First-principles data

Within PBEsol+D3(BJ), BAl3P3As (space group P3m1) is found to have a hole mass (harmonic mean over directions) of 0.337 m_e, a shear modulus (Hill average) of 45.94 GPa, a Young's modulus (Hill average) of 118.7 GPa, an elastic constant C11 of 152.3 GPa and an elastic constant C12 of 60.18 GPa.

BaCaHf2O6 (space group Fm-3m) (same cell size and shape as BaSrHf2O6) was studied in LDA (remark: doubtful), where its hole mass (harmonic mean over directions) equals 1.209 m_e.

Within PBEsol, 1:2 ordered perovskite barium nickel niobate (uniaxial ε_[11-20] = -2.25%, ε⊥ = 0) (remark: doubtful) is found to have a hole mass (harmonic mean over directions) of 3.102 m_e.

BaNiO2 (space group Cmcm) (biaxially strained by +2.4% in the (100) plane, cell otherwise fixed) was studied in PBEsol (remark: doubtful), where its hole mass (harmonic mean over directions) equals 1.387 m_e.

Within WC, cubic potassium hexachlorostannate(IV) (space group Fm-3m) (remark: doubtful) is found to have a hole mass (harmonic mean over directions) of 1.283 m_e.

Within r²SCAN+D3(BJ), AgAuS (space group Ima2) (50% unlike-species pairs, P1 ordering) is found to have a hole mass (harmonic mean over directions) of 0.297 m_e.

Within r²SCAN+D3(BJ), C8H6S2 (space group P21/c) (+1.5% strain applied along the [001] axis) (remark: doubtful) is found to have a hole mass (harmonic mean over directions) of 3.867 m_e.

Ca4Sn2S3O5 (space group Pm) ((001) in-plane biaxial strain of +0.5%) was studied in r2SCAN (remark: doubtful), where its hole mass (harmonic mean over directions) equals 0.872 m_e.

Within r2SCAN, SrLaAsSe (space group C2) is found to have a hole mass (harmonic mean over directions) of 0.413 m_e and an energy relative to the R3m order of 9.161 meV/atom.

Within r2SCAN, Al5CuSe6S2 (space group R3m) is found to have a hole mass (harmonic mean over directions) of 0.880 m_e.

Within vdW-DF-C09, alpha-aluminium hydride is found to have a hole mass (harmonic mean over directions) of 1.087 m_e.

Within WC, CsAgCdSe2 (space group I-4m2) is found to have a hole mass (harmonic mean over directions) of 0.440 m_e and a median energy of the optical transitions of 4.545 eV.

MgCu2GeSe4 (space group I-42m) was studied in N12, where its hole mass (harmonic mean over directions) equals 0.186 m_e.

NaTaO2 (space group P63/mmc) was studied in vdW-DF-C09, where its hole mass (harmonic mean over directions) equals 0.646 m_e, its shear modulus (Hill average) equals 117.5 GPa, its Young's modulus (Hill average) equals 285.2 GPa, its elastic constant C11 equals 403.0 GPa and its elastic constant C12 equals 111.8 GPa.

Within PBEsol, BaSrAl2F10 (space group C2) (on the lattice of BaSrGa2F10) (remark: doubtful) is found to have a hole mass (harmonic mean over directions) of 7.585 m_e.

ZnGaF5 (space group Immm) (+3% uniaxial strain along [100]) was studied in r2SCAN, where its hole mass (harmonic mean over directions) equals 1.780 m_e and its uniaxial stress, positive in tension equals 5.841 GPa.

Within rev-vdW-DF2, boron phosphide (BP) (space group P63/mmc) ((0001) in-plane biaxial strain of +1.5%) is found to have a hole mass (harmonic mean over directions) of 0.356 m_e, an energy relative to the unstrained cell of 10.90 meV/atom and a mean in-plane stress, positive in tension of 6.601 GPa.

HgAlGaSe2Te2 (space group C2) was studied in r2SCAN, where its hole mass (harmonic mean over directions) equals 0.307 m_e.

InSeBr (space group P3m1) was studied in HSE06+D3 (remark: doubtful), where its hole mass (harmonic mean over directions) equals 0.482 m_e.

C52H46O4 (space group P-1) was studied in r²SCAN+rVV10 (remark: doubtful: the cell isn't fully relaxed), where its hole mass (harmonic mean over directions) equals 2.255 m_e.

Cs2Ag2HfSe4 (space group C222) was studied in PBEsol (remark: doubtful), where its hole mass (harmonic mean over directions) equals 0.769 m_e.

diindium pentatelluride (In2Te5) (space group Cmc21) was studied in r²SCAN+rVV10 (remark: doubtful: two programs disagree under rev-vdW-DF2), where its hole mass (harmonic mean over directions) equals 0.382 m_e.

Within PBEsol, C4Si (space group R3m) is found to have a hole mass (harmonic mean over directions) of 0.555 m_e.

Within r2SCAN, Li2InNiF8 (space group Cmmm) (at 3 GPa) (remark: doubtful) is found to have a hole mass (harmonic mean over directions) of 4.169 m_e.

Cs2NiBrCl5 (space group I4mm) (-1.2% biaxial strain in the (001) plane) was studied in r2SCAN (remark: doubtful), where its hole mass (harmonic mean over directions) equals 1.638 m_e.

RbMgCuTe2 (space group I-4m2) (+3% strain applied along the [110] axis) was studied in r2SCAN (remark: doubtful), where its hole mass (harmonic mean over directions) equals 0.667 m_e.

CaSc2Te4 (space group I422) was studied in r2SCAN, where its hole mass (harmonic mean over directions) equals 0.665 m_e.

Within PBEsol, P2-NaCoO2 (space group P63/mmc) (+4.5% shear strain between [1-100] and [0001]) (remark: doubtful) is found to have a hole mass (harmonic mean over directions) of 4.472 m_e.

ZnAg2SnS4 (space group I222) was studied in MGGAC, where its hole mass (harmonic mean over directions) equals 0.609 m_e.

C8H6N2S6 (space group P21/c) (under 2 GPa) was studied in mTASK, where its hole mass (harmonic mean over directions) equals 1.044 m_e.

ZnGaAlS4 (space group I-4) was studied in PBEsol+D3(BJ), where its hole mass (harmonic mean over directions) equals 0.730 m_e.

C9H5N (space group P-1) (under 4 GPa) was studied in LDA, where its hole mass (harmonic mean over directions) equals 2.234 m_e.